Relaxed structures from a DFT study of these cases:
- C on O's site with added H near the interface of amorphous Al2O3 on amorphous InGaZn4O7
- C on O's site near the interface of amorphous Al2O3 on amorphous InGaZn4O7

They can include metastable forms and reference structures, such as a clean host or a free molecule. Learned potentials proposed many of the starting structures, and made any amorphous part.

A periodic cell (Al52CGa11HIn11O154Zn44, net moment 1 μB), relaxed in r2SCAN:
274
Lattice="11 0 0 0 11 0 0 0 25.5228" pbc="T T T"
Zn 3.573 4.411 0.049
Al 3.621 1.364 0.058
Zn 0.555 1.341 0.215
O 5.524 3.901 0.168
O 8.561 7.755 0.168
Al 10.684 4.586 0.361
Zn 2.236 6.986 0.395
Zn 5.086 8.638 0.387
Ga 6.646 0.506 0.522
Zn 10.513 7.909 0.45
O 7.007 9.737 0.582
In 7.561 5.816 0.666
O 3.206 8.852 0.796
Zn 8.617 2.306 1.431
O 2.989 5.61 1.442
O 6.007 7.201 1.429
O 3.958 1.874 1.715
O 10.42 1.56 1.834
O 6.874 1.372 2.125
O 7.759 3.987 2.063
O 10.85 4.478 2.148
O 0.874 7.607 2.089
In 7.746 8.453 2.12
In 5.699 3.202 2.278
Zn 4.458 6.526 2.389
Zn 1.354 5.702 2.59
O 8.689 6.599 2.558
Zn 2.364 8.903 2.644
Zn 10.729 10.894 2.795
O 9.544 9.365 2.937
O 1.674 10.683 3.025
Ga 3.049 0.954 3.065
Zn 0.327 2.776 3.171
O 4.863 4.882 3.322
Zn 10.478 7.683 3.529
In 8.936 4.821 3.644
O 3.796 7.912 3.629
O 6.951 9.591 3.644
O 2.155 2.438 3.8
O 4.403 10.984 3.831
Zn 6.301 0.632 3.856
O 5.488 2.526 4.379
O 1.952 5.466 4.449
Zn 5.277 8.946 4.451
Ga 8.646 10.025 4.586
O 10.188 3.359 4.706
In 3.424 3.841 4.67
O 10.279 0.169 4.781
Zn 5.728 5.754 4.833
O 0.917 8.364 4.843
O 9.953 6.295 5.031
Zn 2.604 7.303 5.082
Zn 0.993 10.307 5.238
O 7.679 0.458 5.336
O 7.557 5.022 5.278
O 6.336 7.384 5.573
Zn 4.302 0.505 5.717
In 0.372 4.822 5.743
O 8.915 8.631 5.76
Zn 9.436 1.589 5.902
Ga 8.11 6.869 5.914
O 4.641 4.666 6.097
O 2.439 0.245 6.151
In 6.448 3.246 6.182
O 5.107 9.763 6.207
O 1.831 3.575 6.632
In 10.731 7.932 6.596
O 3.26 7.748 6.835
Zn 6.682 10.811 6.9
O 5.417 1.466 7.027
Zn 1.53 1.646 7.006
O 8.206 2.48 7.14
Zn 5.36 8.174 7.271
O 0.572 6.157 7.428
O 0.739 9.526 7.403
Zn 2.79 9.611 7.406
O 10.714 1.495 7.582
O 8.754 6.904 7.726
Zn 4.685 5.145 7.972
O 6.238 4.04 8.218
Zn 2.339 6.809 8.216
O 6.833 9.63 8.411
Zn 9.708 2.877 8.537
Ga 1.956 3.836 8.491
Zn 4.245 1.213 8.554
O 5.599 6.772 8.552
Zn 0.057 10.852 8.623
Zn 7.006 2.349 8.778
O 2.563 2.134 8.867
Zn 7.286 5.633 8.853
Zn 10.228 5.732 8.938
O 3.821 10.347 8.864
O 3.091 5.13 9.087
In 8.391 8.499 9.196
O 8.776 4.478 9.338
O 0.381 4.01 9.393
O 9.556 10.149 9.717
O 2.274 7.767 9.824
O 5.696 1.407 9.922
Zn 5.745 10.248 10.008
O 8.571 2.048 10.075
O 10.373 7.176 10.237
O 1.21 10.964 10.221
O 7.522 7.055 10.432
Zn 5.532 7.285 10.453
In 2.908 9.595 10.675
Ga 8.591 0.38 10.837
In 2.169 1.69 10.957
Ga 1.025 7.28 11.045
Ga 8.415 3.69 11.1
Zn 3.508 5.114 11.096
O 4.829 8.902 11.068
O 7.196 10.381 11.343
Ga 5.415 2.485 11.379
O 6.602 3.928 11.393
Zn 0.407 4.383 11.353
Zn 10.864 10.046 11.394
O 3.702 3.184 11.479
O 9.607 4.936 11.831
Zn 8.956 6.93 11.763
O 3.457 0.302 11.856
O 1.634 5.779 12.036
C 4.771 6.245 12.123
O 1.162 8.805 12.065
O 9.812 0.419 12.199
O 0.748 2.657 12.155
H 4.179 7.146 12.304
O 9.303 8.599 12.729
Zn 6.417 5.362 12.793
O 8.475 2.637 12.869
Zn 7.65 9.549 13.001
O 5.644 1.628 13.115
Ga 10.206 1.989 13.13
Al 4.136 0.519 13.438
O 8.011 6.193 13.652
Zn 10.957 8.591 13.684
Zn 9.656 5.233 13.784
Zn 4.328 3.285 14.039
Al 1.879 6.043 13.979
O 2.918 7.482 13.977
Ga 7.126 2.416 14.086
Zn 1.6 2.663 14.132
O 2.724 4.446 14.222
O 0.149 6.662 14.227
Zn 4.785 6.886 14.211
O 3.246 1.686 14.329
O 6.282 8.2 14.316
O 0.225 1.241 14.417
O 10.548 3.709 14.39
O 6.208 4.056 14.359
O 4.206 10 14.396
O 7.17 10.57 14.605
O 1.199 9.614 14.839
Al 2.826 8.945 14.924
Al 7.662 7.278 15.021
Al 5.758 9.718 15.306
Al 0.346 10.993 15.557
O 7.795 1.862 15.734
O 4.411 5.795 15.895
O 9.137 7.774 15.896
Al 8.097 0.151 15.96
O 1.765 5.979 15.981
O 9.692 10.404 15.953
Al 10.747 3.75 16.117
Al 2.904 4.46 16.113
Al 5.946 4.72 16.091
Al 0.119 6.72 16.058
O 4.59 3.317 16.189
O 1.494 3.238 16.251
O 6.913 6.326 16.298
O 5.332 0.163 16.589
O 10.081 5.381 16.594
O 3.203 8.404 16.579
O 6.437 8.932 16.776
O 7.412 4.096 17.012
Al 9.765 8.976 17.002
O 0.898 0.505 17.069
Al 4.826 1.802 17.096
O 0.357 8.194 17.098
O 9.863 2.804 17.248
Al 3.527 6.547 17.395
Al 1.605 1.978 17.523
Al 7.963 2.457 17.538
Al 8.512 5.375 17.537
O 7.752 0.093 17.736
Al 1.941 8.671 17.84
O 3.28 1.54 17.932
O 3.109 4.785 17.877
Al 6.459 7.492 17.859
Al 6.098 10.286 18.028
O 6.149 2.322 18.208
O 5.053 6.547 18.405
O 7.799 6.613 18.618
O 2.46 7.224 18.64
O 9.466 9.442 18.687
O 1.11 2.967 18.899
O 2.244 10.051 18.85
O 8.781 1.928 19.147
Al 10.201 3.086 19.102
O 9.191 4.589 19.089
O 5.976 8.837 19.118
Al 8.953 0.164 19.269
Al 3.341 0.369 19.267
O 5.095 0.152 19.367
Al 2.523 4.21 19.431
Al 5.746 3.102 19.721
O 3.938 3.131 20.076
O 6.466 4.695 20.053
O 1.164 5.302 20.061
Al 5.211 5.941 20.075
O 0.742 8.425 20.145
Al 10.014 8.508 20.075
Al 8.216 5.62 20.168
O 10.682 0.264 20.267
Al 2.044 6.974 20.344
Al 1.194 10.155 20.432
O 9.381 6.986 20.49
O 3.585 5.604 20.631
Al 5.034 8.66 20.605
O 7.75 10.815 20.568
O 2.444 0.447 20.801
Al 6.106 0.368 20.915
O 10.562 3.039 20.938
O 3.304 8.358 21
O 5.886 2.094 21.163
O 5.854 7.166 21.197
Al 0.605 4.367 21.421
Al 10.75 1.442 21.677
O 9.527 9.196 21.651
O 5.293 9.997 21.692
Al 4.218 2.663 21.843
O 8.378 5.552 22.038
O 2.222 3.755 22.054
O 1.837 6.644 22.148
Al 9.037 7.301 22.204
Al 8.41 10.491 22.235
O 0.954 10.08 22.37
O 9.238 1.139 22.527
Al 3.298 5.351 22.515
Al 2.35 0.335 22.598
O 3.956 1.168 22.779
O 4.72 4.104 22.812
Al 2.972 8.083 22.77
O 1.065 1.63 22.949
O 6.836 0.341 22.992
O 10.806 4.809 22.963
O 7.635 7.95 23.007
Al 5.978 7.227 23.092
O 4.213 6.844 23.172
Al 8.971 4.58 23.347
O 10.442 7.5 23.29
O 7.561 3.386 23.401
Al 10.62 9.319 23.389
Al 5.063 10.577 23.41
O 3.256 9.86 23.508
Al 7.904 1.669 23.56
Al 0.826 6.36 23.672
Al 1.649 3.277 23.789
O 8.965 9.958 23.903
Al 6.045 4.224 23.998
O 2.283 5.101 24.093
O 5.757 8.875 24.105
O 6.538 5.888 24.211
O 1.938 7.874 24.241
Al 7.701 8.896 24.562
O 3.029 2.753 24.77
Al 2.12 9.582 25.031
O 5.049 0.426 25.096
O 0.4 3.17 25.121
O 9.08 4.738 25.128
O 0.296 9.549 25.101
O 8.019 1.48 25.284
O 0.342 6.151 25.437
O 2.176 0.336 25.512

A periodic cell (Al52CGa11HIn11O154Zn44, charge +5), relaxed in r2SCAN:
274
Lattice="11 0 0 0 11 0 0 0 25.5228" pbc="T T T"
Zn 3.549 4.275 0.043
O 5.473 3.748 0.131
Zn 0.577 1.286 0.15
Zn 2.446 6.82 0.153
Al 10.705 4.545 0.315
O 8.631 7.773 0.265
Zn 5.141 8.663 0.426
Ga 6.672 0.471 0.503
Zn 10.593 7.85 0.469
O 7.045 9.707 0.64
In 7.624 5.861 0.677
O 3.229 8.751 0.758
Zn 8.66 2.276 1.361
O 3.013 5.555 1.401
O 6.057 7.225 1.488
O 3.923 1.838 1.671
O 10.456 1.51 1.812
O 7.791 3.954 1.991
O 6.911 1.327 2.115
O 10.862 4.419 2.119
In 5.752 3.147 2.182
O 0.814 7.587 2.162
In 7.76 8.464 2.228
Zn 4.463 6.529 2.321
Zn 1.345 5.705 2.474
Zn 2.351 8.81 2.535
O 8.694 6.576 2.63
Zn 10.634 10.867 2.787
Ga 3.064 0.891 2.991
O 1.673 10.617 2.986
Zn 0.375 2.725 3.137
O 4.918 4.851 3.179
O 9.519 9.328 3.199
In 9.005 4.73 3.535
Zn 10.466 7.623 3.562
O 3.807 7.897 3.621
Zn 6.359 0.625 3.847
O 6.981 9.588 3.815
O 2.17 2.306 3.888
O 4.401 10.943 3.858
O 5.474 2.495 4.295
O 1.954 5.41 4.369
Zn 5.193 9.066 4.38
In 3.497 3.822 4.48
Zn 5.858 5.713 4.615
O 10.256 3.367 4.694
O 10.366 0.216 4.818
Ga 8.691 10.034 4.828
O 0.975 8.371 4.931
Zn 1.15 10.311 4.938
Zn 2.624 7.206 5.027
O 9.921 6.381 5.092
O 7.602 4.837 5.188
O 7.687 0.53 5.402
O 6.555 7.287 5.463
Zn 4.217 0.509 5.697
In 0.409 4.848 5.707
Zn 9.439 1.635 5.869
O 4.683 4.721 5.905
Ga 8.201 6.542 5.91
In 6.428 3.202 6.093
O 2.41 0.028 6.253
O 9.042 8.967 6.38
O 5.081 9.701 6.35
Zn 1.403 1.591 6.564
O 1.77 3.465 6.614
In 10.917 8.052 6.683
O 3.328 7.51 6.806
O 5.266 1.514 6.927
Zn 5.325 7.843 6.896
Zn 6.591 10.989 6.964
O 8.283 2.601 7.129
O 0.54 6.157 7.398
Zn 3.157 9.472 7.384
O 10.796 1.283 7.567
Zn 4.525 5.261 7.726
O 8.624 6.723 7.704
O 1.224 9.051 8.056
O 5.857 3.879 8.17
Zn 2.209 6.923 8.298
Ga 1.842 3.699 8.45
Zn 4.509 2.348 8.484
Zn 9.82 2.664 8.536
O 5.564 6.747 8.47
In 8.355 8.713 8.573
Zn 0.284 10.719 8.609
O 7.165 10.466 8.707
Zn 7.245 2.695 8.805
Zn 10.084 5.667 8.778
O 2.958 5.085 8.863
Zn 7.188 5.799 8.952
O 2.717 2.235 9.156
O 0.206 3.943 9.245
O 8.522 4.471 9.303
O 4.305 9.434 9.255
O 9.643 10.039 9.601
O 5.742 1.756 9.928
Zn 5.56 7.989 9.976
O 8.653 2.041 10.133
O 10.486 7.043 10.109
Zn 5.517 10.775 10.101
O 2.652 7.268 10.232
O 7.515 7.506 10.151
Ga 8.32 0.191 10.383
O 1.224 10.96 10.354
In 2.701 9.474 10.588
Zn 3.232 5.366 10.803
In 2.233 1.65 11.137
Ga 8.434 3.757 11.069
Ga 0.99 7.127 11.087
Zn 0.236 4.282 11.191
Ga 5.489 2.849 11.342
Zn 10.665 9.893 11.314
O 6.689 4.216 11.428
O 6.947 10.485 11.376
O 3.835 0.11 11.471
Zn 8.948 7.061 11.456
O 3.902 3.755 11.591
O 9.553 5.053 11.774
O 0.492 2.542 11.946
O 5.115 8.003 11.942
O 1.15 8.74 11.935
O 9.424 0.206 12.082
O 1.476 5.587 12.065
O 9.324 8.579 12.621
Ga 10.051 1.718 12.826
C 5.872 7.415 12.775
Zn 6.511 5.536 12.85
Zn 7.909 9.906 12.939
O 5.644 1.829 13.043
O 8.559 2.884 13.044
Al 4.238 0.656 13.089
H 3.721 7.872 13.144
O 2.941 1.822 13.29
Zn 4.163 3.538 13.634
Zn 10.924 8.595 13.643
Zn 9.407 4.784 13.748
O 8.131 6.106 13.838
O 6.334 8.12 13.783
Al 1.377 5.514 13.891
O 3.265 7.802 13.993
Ga 7.062 2.578 14.142
Zn 1.43 2.612 14.202
O 6.054 4.189 14.285
O 4.136 10.374 14.296
O 10.858 1.478 14.416
O 0.108 4.283 14.379
O 2.746 4.532 14.367
O 0.552 6.978 14.437
O 1.083 9.954 14.452
O 7.081 10.556 14.626
Al 2.677 9.342 14.726
Al 7.577 7.268 14.994
Al 0.212 0.138 15.447
Al 5.535 10.164 15.373
O 7.745 1.897 15.749
Zn 4.418 7.51 15.657
O 9.651 10.491 15.913
Al 8.039 0.163 15.977
Al 5.804 4.768 16.044
O 4.564 3.292 16.133
O 6.395 6.521 16.083
O 8.614 8.105 16.051
O 1.606 3.006 16.199
Al 0.083 4.172 16.236
Al 2.905 4.31 16.243
Al 0.285 6.784 16.174
O 4.108 5.733 16.295
O 2.96 8.793 16.341
O 1.415 5.469 16.412
O 9.94 5.703 16.479
O 5.316 0.359 16.642
O 5.753 8.877 16.582
O 7.391 4.292 16.838
O 0.98 0.415 16.922
O 0.302 8.319 17.026
Al 9.664 9.071 17.001
O 9.926 3.208 17.132
Al 4.84 1.947 17.24
Al 8.034 2.687 17.406
Al 1.625 1.857 17.555
Al 8.63 5.349 17.578
O 7.663 10.788 17.672
Al 6.383 7.458 17.814
Al 1.926 8.768 17.768
O 3.304 1.522 18.009
Al 3.551 6.05 17.987
Al 5.984 10.271 18.031
O 3.114 4.387 18.129
O 6.248 2.459 18.22
O 7.761 6.576 18.495
O 2.44 7.245 18.534
O 5.114 6.451 18.616
O 9.534 9.459 18.707
O 8.908 1.82 18.791
O 1.067 2.808 18.933
O 2.251 10.064 18.877
O 5.987 8.793 19.041
Al 10.233 3.066 19.05
O 9.127 4.528 19.111
Al 8.964 0.112 19.23
Al 3.367 0.362 19.348
O 5.134 0.16 19.392
Al 5.834 3.06 19.808
Al 2.509 3.973 19.755
O 1.125 5.29 19.997
O 0.739 8.404 20.13
Al 10.008 8.488 20.078
O 4.029 2.956 20.224
O 6.527 4.647 20.163
Al 8.183 5.605 20.183
O 10.689 0.262 20.282
Al 5.279 5.862 20.28
Al 1.964 6.984 20.302
O 9.328 6.973 20.451
Al 1.184 10.149 20.456
O 3.603 5.498 20.618
Al 5.073 8.593 20.576
O 7.812 10.82 20.555
O 2.462 0.403 20.85
O 10.473 3.054 20.905
O 3.338 8.266 20.928
Al 6.175 0.298 20.961
O 6.061 2.038 21.224
O 5.928 7.158 21.258
Al 0.466 4.436 21.381
Al 10.747 1.462 21.656
O 9.52 9.149 21.654
O 5.33 9.917 21.672
Al 4.433 2.531 21.937
O 2.103 3.795 21.906
O 8.376 5.547 22.04
O 1.825 6.611 22.1
Al 9.027 7.291 22.204
Al 8.467 10.482 22.244
O 0.972 10.023 22.387
O 9.251 1.139 22.526
Al 3.27 5.303 22.487
Al 2.366 0.286 22.627
Al 2.982 8.044 22.71
O 4.028 1.069 22.811
O 4.722 4.058 22.82
O 1.082 1.608 22.905
O 6.863 0.277 22.977
O 10.77 4.806 22.969
O 4.213 6.796 23.146
O 7.669 7.885 23.108
Al 5.99 7.216 23.166
O 10.441 7.469 23.286
O 7.55 3.377 23.414
Al 8.944 4.574 23.356
Al 10.647 9.277 23.417
Al 5.092 10.486 23.412
Al 7.899 1.655 23.533
O 3.286 9.785 23.48
Al 0.803 6.332 23.639
Al 1.617 3.236 23.706
O 9.008 9.942 23.915
Al 6.043 4.198 24.029
O 2.28 5.04 24.041
O 5.78 8.846 24.138
O 1.937 7.831 24.18
O 6.505 5.86 24.296
Al 7.772 8.876 24.615
O 3.002 2.679 24.681
Al 2.145 9.512 25.002
O 5.069 0.347 25.108
O 0.394 3.12 25.076
O 9.094 4.75 25.127
O 0.33 9.493 25.126
O 8.027 1.445 25.255
O 0.414 6.106 25.442
O 2.202 0.272 25.457
Al 3.637 1.314 25.513

A periodic cell (Al52CGa11HIn11O154Zn44, charge +5), relaxed in r2SCAN:
274
Lattice="11 0 0 0 11 0 0 0 25.5228" pbc="T T T"
Zn 3.561 4.262 0.028
O 5.481 3.72 0.106
Zn 0.609 1.266 0.174
Zn 2.478 6.826 0.168
Al 10.743 4.517 0.3
O 8.655 7.763 0.27
Zn 10.62 7.84 0.447
Zn 5.166 8.662 0.431
Ga 6.693 0.471 0.498
O 7.075 9.706 0.636
In 7.65 5.862 0.665
O 3.252 8.744 0.771
Zn 8.664 2.289 1.336
O 3.028 5.544 1.399
O 6.079 7.227 1.497
O 3.963 1.836 1.66
O 10.458 1.524 1.805
O 7.782 3.976 1.96
O 6.923 1.348 2.099
O 10.869 4.422 2.101
In 5.745 3.167 2.177
O 0.82 7.615 2.154
In 7.766 8.477 2.244
Zn 4.461 6.558 2.324
Zn 1.338 5.725 2.45
Zn 2.346 8.852 2.549
O 8.725 6.599 2.645
Zn 10.63 10.893 2.803
Ga 3.063 0.927 2.982
O 1.671 10.653 3.017
Zn 0.369 2.745 3.138
O 4.919 4.882 3.18
O 9.51 9.357 3.21
In 8.977 4.741 3.512
Zn 10.475 7.667 3.559
O 3.809 7.929 3.631
Zn 6.361 0.674 3.844
O 2.185 2.378 3.813
O 6.977 9.626 3.824
O 4.398 10.991 3.871
O 5.493 2.539 4.289
O 1.92 5.479 4.356
Zn 5.183 9.118 4.39
In 3.461 3.886 4.472
Zn 5.822 5.766 4.625
O 10.213 3.412 4.663
O 10.329 0.262 4.817
Ga 8.682 10.097 4.838
O 0.964 8.445 4.942
Zn 2.602 7.263 5.036
Zn 1.117 10.412 4.993
O 9.904 6.474 5.144
O 7.584 4.89 5.172
O 7.68 0.603 5.405
O 6.526 7.327 5.498
Zn 4.201 0.58 5.696
In 0.361 4.895 5.675
Zn 9.463 1.709 5.897
O 4.63 4.788 5.902
Ga 8.166 6.565 5.931
In 6.428 3.258 6.088
O 2.409 0.085 6.297
O 9.025 9.048 6.412
O 5.063 9.763 6.364
O 1.697 3.556 6.584
In 10.872 8.036 6.662
O 3.3 7.552 6.829
Zn 6.568 0.091 6.945
O 5.241 1.601 6.921
Zn 5.306 7.917 6.921
Zn 1.574 1.643 6.973
O 8.291 2.71 7.16
O 0.511 6.147 7.438
Zn 3.125 9.518 7.358
O 10.762 1.332 7.569
Zn 4.466 5.388 7.713
O 8.571 6.778 7.732
O 1.176 9.06 8.033
O 5.831 4.012 8.128
Zn 4.484 2.521 8.445
Ga 1.728 3.941 8.388
Zn 2.155 7.051 8.358
O 5.479 6.867 8.532
In 8.275 8.812 8.525
Zn 0.184 10.702 8.531
Zn 9.812 2.674 8.603
O 7.111 10.583 8.696
O 2.589 2.297 8.807
Zn 7.23 2.894 8.841
Zn 10.019 5.71 8.833
O 2.93 5.191 8.916
Zn 7.095 5.921 8.993
O 0.152 3.997 9.348
O 4.278 9.572 9.324
O 8.398 4.611 9.451
O 9.563 10.119 9.568
O 5.657 1.924 9.932
Zn 5.498 8.139 10.045
Zn 5.492 10.958 10.015
O 8.594 2.152 10.134
O 10.506 7.091 10.131
O 1.166 0.071 10.227
O 7.427 7.665 10.155
O 2.633 7.399 10.269
Ga 8.271 0.314 10.355
In 2.626 9.602 10.585
In 2.173 1.817 10.846
Zn 3.036 5.308 10.888
Ga 8.27 3.873 11.213
Ga 0.991 7.236 11.154
Zn 10.607 9.977 11.252
Ga 5.313 2.938 11.412
O 3.554 3.49 11.403
Zn 0.108 4.413 11.353
Zn 8.903 7.177 11.363
O 6.87 10.647 11.358
O 3.645 0.342 11.503
O 6.483 4.348 11.545
O 9.4 5.22 11.869
O 1.096 8.896 11.935
O 9.415 0.31 12.047
O 0.561 2.622 11.977
O 1.438 5.683 12.113
O 5.085 8.301 12.18
O 9.302 8.717 12.459
Ga 10.044 1.817 12.811
Zn 7.897 9.98 12.826
O 8.486 2.861 12.907
Zn 6.445 5.69 13.022
C 5.49 7.474 13.035
Al 4.138 0.763 13.123
O 5.576 1.896 13.07
H 4.519 9.477 13.173
Zn 10.787 8.736 13.632
Zn 9.57 5.564 13.809
O 7.96 6.571 13.935
O 2.628 7.48 13.894
O 4.171 10.072 13.922
O 3.016 1.733 13.951
Zn 1.439 2.848 13.963
Al 1.544 5.895 14.043
Ga 7.104 2.608 14.104
Zn 4.254 3.29 14.229
O 0.046 4.36 14.303
O 2.8 4.554 14.333
O 0.013 6.944 14.272
O 5.548 7.913 14.316
O 10.846 1.622 14.421
O 6.207 4.235 14.382
O 1.052 9.981 14.468
Al 2.529 9.107 14.57
O 7.053 10.18 14.584
Zn 3.898 7.009 15.236
Al 0.207 0.242 15.403
Al 7.587 7.433 15.429
Al 5.505 9.625 15.377
O 7.674 1.718 15.637
O 9.656 10.431 15.802
Al 7.976 10.994 15.868
Al 10.792 3.835 16.007
O 1.584 5.965 15.982
O 4.797 3.112 16.142
Al 10.973 6.834 16.089
O 3.31 8.826 16.15
O 1.48 3.182 16.238
Al 2.675 4.526 16.225
Al 5.977 4.613 16.171
O 9.168 7.812 16.16
O 4.283 5.59 16.341
O 6.77 6.243 16.409
O 10.042 5.4 16.584
O 6.468 8.648 16.589
O 5.301 10.979 16.575
O 0.911 0.496 16.913
O 0.535 8.351 16.928
O 7.476 4.017 16.998
Al 9.932 9.138 17.012
Al 4.917 1.68 17.143
O 9.873 2.835 17.093
Al 8.06 2.377 17.434
Al 1.658 1.911 17.504
Al 8.611 5.225 17.631
Al 2.173 8.685 17.611
O 7.763 10.854 17.645
O 3.339 1.447 17.906
O 2.991 4.421 18.047
Al 3.73 5.975 18.048
Al 6.507 7.287 17.954
Al 6.151 10.165 18.044
O 6.271 2.185 18.201
O 2.651 7.232 18.496
O 5.28 6.234 18.695
O 7.907 6.491 18.675
O 9.605 9.399 18.708
O 2.324 9.983 18.754
O 8.899 1.769 18.978
O 1.119 2.751 18.956
O 5.941 8.676 19.014
Al 10.271 2.96 19.074
O 9.271 4.45 19.122
O 5.182 0.05 19.346
Al 9.062 0.054 19.3
Al 3.417 0.277 19.252
Al 5.901 2.94 19.738
Al 2.514 3.931 19.714
O 1.192 5.27 19.981
O 4.077 2.945 20.143
O 0.813 8.34 20.086
Al 10.084 8.377 20.073
O 6.638 4.495 20.183
Al 8.332 5.493 20.229
O 10.75 0.206 20.265
Al 2.043 6.948 20.276
Al 5.388 5.705 20.382
Al 1.248 10.074 20.382
O 9.536 6.83 20.537
O 7.822 10.693 20.533
O 3.658 5.47 20.599
Al 5.087 8.506 20.592
O 2.524 0.315 20.767
Al 6.193 0.218 20.936
O 10.544 3.009 20.93
O 3.357 8.234 20.932
O 6.072 1.952 21.181
O 5.967 7.088 21.28
Al 0.509 4.426 21.366
O 9.556 9.081 21.623
Al 10.795 1.407 21.652
O 5.359 9.845 21.668
Al 4.463 2.504 21.874
O 2.149 3.76 21.889
O 8.378 5.512 22.077
O 1.861 6.575 22.092
Al 9.081 7.246 22.232
Al 8.488 10.402 22.229
O 1.024 9.966 22.337
O 9.277 1.071 22.481
Al 3.296 5.275 22.474
Al 2.417 0.233 22.556
O 4.059 1.036 22.747
Al 3.002 8.015 22.713
O 4.777 4.036 22.762
O 1.143 1.549 22.874
O 6.895 0.221 22.961
O 10.801 4.789 22.955
O 4.241 6.771 23.145
O 7.706 7.864 23.107
Al 6.024 7.188 23.18
O 10.482 7.448 23.32
O 7.586 3.326 23.404
Al 8.984 4.523 23.362
Al 10.702 9.252 23.402
Al 5.125 10.458 23.4
Al 7.937 1.599 23.509
O 3.315 9.77 23.479
Al 0.845 6.301 23.64
Al 1.662 3.187 23.682
O 9.054 9.904 23.895
Al 6.074 4.159 24.011
O 2.311 5.003 24.027
O 5.811 8.818 24.144
O 1.971 7.812 24.183
O 6.531 5.826 24.297
Al 7.805 8.862 24.616
O 3.049 2.649 24.651
O 0.429 3.088 25.048
Al 2.181 9.51 25.006
O 5.098 0.336 25.084
O 9.126 4.722 25.125
O 0.37 9.492 25.106
O 8.065 1.41 25.236
O 0.454 6.083 25.442
O 2.238 0.256 25.512
Al 3.67 1.299 25.514
